Computed values

crystal & space group & functional & volume [Å³/atom] \\
\hline
Ca6ZrO8 & Fm-3m & rigid-ion Morse (force field) & 14.5 \\
rhombohedral Be$_{3}$CdS$_{2}$Te$_{2}$ & R3m & DFT-PBE & 21.4 \\